Computed values

When Mg diffusion along the coincidence interface of Ru(0001) with Ti-terminated TiN(111) (matched at 16:13 surface cells, rotated by 13.9°, TiN strained by 0.3% and 0.3%) is calculated with DFT (r2SCAN) (remark: this method missed its lab check; an idealized interface), the migration barrier of the pair of substitutional Mg and a vacancy on Ru sites (along [2-1-10]) is 2.32 eV and the migration barrier of the pair of substitutional Mg and a vacancy on Ru sites (along [01-10]) is 2.32 eV.